DFT results

reaction Rh(Cp)* → Rh* + (Cp)* on Rh(111) precovered with 7.9 CO per nm², 1.01 nm² cell; optB88-vdW//rev-vdW-DF2 (remark: the same calculation in rev-vdW-DF2 missed its lab check on clean surfaces' barriers; a lower path may have been missed; DFT didn't follow the whole path); activation barrier from the adsorbed reactant 1.88 eV; reverse activation barrier from the separately adsorbed products 1.13 eV
dissociation of adsorbed N₂H₄ into 2 adsorbed NH₂ on Mo(110) with 2.7 preadsorbed CH₂CHCH₂ per nm², 1.12 nm² cell; rev-vdW-DF2 (remark: this method missed its lab check on clean surfaces' barriers); activation barrier from the adsorbed reactant 0.13 eV; reverse activation barrier from the separately adsorbed products 3.15 eV; energy of the transition state less that on the clean surface, both relative to the gas 0.49 eV
the reaction CH3C(CH2)C(CH2)(CH3)O* → CH3C(CH)C(CH2)(CH3)O* + H* on Ru(0001); rev-vdW-DF2 (remark: this method missed its lab check); activation barrier from the adsorbed reactant 0.41 eV
the reaction CH3NH* → CH3N* + H* on Ir(111); optB88-vdW//rev-vdW-DF2 (remark: the same calculation in rev-vdW-DF2 missed its lab check); activation barrier from the adsorbed reactant 0.96 eV